- RhVTaTi in F-43m, #216: PBEsol density of states N(E) averaged over approximately EF ± 0.2 eV 0.981 states/eV per atom, ⟨vF⟩ 2.740 10⁵ m/s, polycrystalline shear modulus in the Voigt-Reuss-Hill approximation 70.62 GPa, E_VRH 190.5 GPa, elastic stiffness coefficient c11 339.3 GPa, elastic stiffness coefficient c12 145.1 GPa
- rock-salt cesium iodide: LDA theoretical VBM–CBM gap 3.84 eV [measured: CsI (Pm-3m): band gap 6.37 eV]